hexagonal AlPtTh [P$\bar{6}$2m], (10$\bar{1}$0) facet, 6.2 Å slab / r²SCAN+SOC (remark: doubtful: it includes the strain energy of another functional's geometry) / surface formation energy: 1.65 J/m2
orthorhombic InAg$_{3}$Mg$_{2}$ [Cmmm], (010) facet, 20.8 Å slab / PBEsol / surface formation energy: 0.79 J/m2
orthorhombic SnAg$_{6}$Au$_{5}$ [Immm], (001) facet, 6.1 Å slab / HSE06 (remark: doubtful: it includes the strain energy of another functional's geometry) / surface formation energy: 0.95 J/m2
Y3PdAg2 [P4/mmm], (110) surface, 5.0 Å film / PBEsol / surface formation energy: 1.07 J/m2
rhombohedral PdNb$_{3}$S$_{6}$ [R$\bar{3}$], (11$\bar{2}$0) facet, 5.8 Å slab / r²SCAN+D3(BJ) / surface formation energy: 0.75 J/m2
orthorhombic PdScSi [Pnma], (001) facet, 7.5 Å slab / PBEsol / surface formation energy: 1.97 J/m2
hexagonal SnCdYb [P$\bar{6}$2m], (10$\bar{1}$0) facet, 19.4 Å slab / HSE06 (remark: doubtful: it includes the strain energy of another functional's geometry) / surface formation energy: 0.92 J/m2
ScHfAu4 [C2/m], (010) surface, 8.8 Å film / vdW-DF3-opt2 (remark: doubtful: it includes the strain energy of another functional's geometry) / surface formation energy: 2.03 J/m2
tetragonal SnPb$_{4}$Te$_{5}$ [I4/mmm], (100) facet, 6.8 Å slab / r²SCAN / surface formation energy: 0.47 J/m2
Ge4C [C2/m], (110) surface, 3.6 Å film / AM05 (remark: doubtful: it includes the strain energy of another functional's geometry) / surface formation energy: 0.69 J/m2
orthorhombic IrBaP [Cmce], (001) facet, 15.4 Å slab / r²SCAN+SOC (remark: doubtful: it includes the strain energy of another functional's geometry) / surface formation energy: 1.41 J/m2
Cu5GaAl2 [I4/mmm], (100) surface, 10.5 Å film / PBEsol / surface formation energy: 1.23 J/m2